Simulation summary

With DFT-PBEsol, we obtain for tetragonal EuGe2Zn2 in I4/mmm, tetragonal a calculated band-gap energy of 0.00 eV.

Calculations on a rhombohedral Pb4SSe4Sn(11-20) slab in R3m, rhombohedral (film thickness 4.3 Å) with DFT-HSE06 yield a surface energy γ of 0.15 J m-2.

Calculations on Mg2RuIn in P63/mmc with DFT-r2SCAN yield a unit-cell edge length a of 4.619 Å and a unit-cell parameter c of 8.358 Å.

With MACE-MPA-0 (machine-learned potential), we obtain for a neutral Vac_Mg center (12-fold site) in hexagonal CaCu6Mg6 in P6/mmm, hexagonal (vs. pure elements, 39 atoms/cell) an energy of formation of 0.26 eV.

With DFT-HSE06, we obtain for Zr3Ti3GeSi2 in P31m a D(E) averaged from about 0.4 eV below to about 0.4 eV above E_F of 0.477 states/eV per atom.

With SOGGA, we obtain for a rhombohedral CoNiSi3Ta(11-20) slab in R3m, rhombohedral (film thickness 9.6 Å) (remark: doubtful: it includes the strain energy of another functional's geometry) a surface energy γ of 2.30 J m-2.

With DFT-r2SCAN, we obtain for a tetragonal FeHf2In(110) slab in P4/mmm, tetragonal (film thickness 10.7 Å) a WF of 4.19 eV.

With DFT-r2SCAN, we obtain for a tetragonal CoSn4(100) slab in P4/nbm, tetragonal (film thickness 12.4 Å) (remark: doubtful) a D(E) averaged from about 0.2 eV below to about 0.2 eV above E_F of 0.475 states/eV per atom.

Calculations on a neutral Cu vacancy (site 2 of 7) in MnCu14Zn in Amm2 (48-atom cell) with DFT-PBEsol yield a D(E) averaged from about 0.4 eV below to about 0.4 eV above E_F of 0.411 states/eV per atom, a spin polarization near the Fermi level of -26.43 %, a total spin moment m_s of the cell of 11.52 Bohr magnetons and a largest atomic spin magnetic moment of 3.498 Bohr magnetons.

With DFT-PBEsol, we obtain for Ta substituting for Hf (9-fold site) in Hf3CuGa3 in C2/m (8.33% Ta) a D(E) averaged from about 0.4 eV below to about 0.4 eV above E_F of 0.558 states/eV per atom.

Calculations on a tetragonal CoPt4V5(110) slab in P4/mmm, tetragonal (film thickness 3.8 Å) with r²SCAN+rVV10 yield a WF of 4.73 eV.

Calculations on monoclinic AlB2GaInSb5 in Cm, monoclinic with DFT-PBEsol yield a D(E) averaged from about 0.4 eV below to about 0.4 eV above E_F of 0.083 states/eV per atom and an excess enthalpy over a mechanical mixture of Cm InGaAl3Sb5 and Cm InGaB3Sb5 of 41.85 meV/atom.

With rVV10, we obtain for a sheet of C3NH5Br in P-1 (2 layers) (remark: doubtful) a m_e* of 2.87 m_0.

Calculations on a monoclinic Ge4SiSn(010) slab in Cm, monoclinic (8.2-Å-thick slab passivated with hydrogen) with PBEsol+D3 yield a CBM depth below vacuum of 3.27 eV.

With DFT-HSE06, we obtain for a Ta_Sc center in hexagonal Al2Sc in P63/mmc, hexagonal (1 of 12 replaced) an energy of substitution of 0.94 eV.

Calculations on the (110) surface of Cs2Ni3Te4 in Fmmm (8.5 Å film) with DFT-r2SCAN yield a mean nearest-neighbour distance of 2.742 Å, a slab thickness between the outermost nuclei of 7.412 Å and a shortest interatomic distance of 2.310 Å.